Calculated properties

We ran transition-state theory on r2SCAN+rVV10 (no better than guessing on published processes) on the initial uptake of (ethylcyclopentadienyl)(pyrrolyl)ruthenium after the inhibitor bis(dimethylamino)dimethylsilane (100 Pa; a layer with a one-molecule gap in each cell wherever it stays, which leaves SiOCH with none) on pristine Cu(111) against a methylated amorphous SiO2 model of SiOCH bearing 2.8 Si-CH3 and 1.4 OH groups per nm² (under 10 Pa of precursor) (remark: this method missed its lab check on sticking probabilities; first steps on ideal surfaces, not a film's selectivity; one patch of a glass that a learned potential made; the limits are for a further step that takes 1 s or no time; the slab may have a lower form; this approach missed its lab check on selectivity; uptake on Cu(111) may be too high) and found that its lower limit of log10 of the uptake rate on Cu(111) over that on SiOCH (250 °C) is 8.4 and its upper limit of log10 of the uptake rate on Cu(111) over that on SiOCH (250 °C) is 11.4.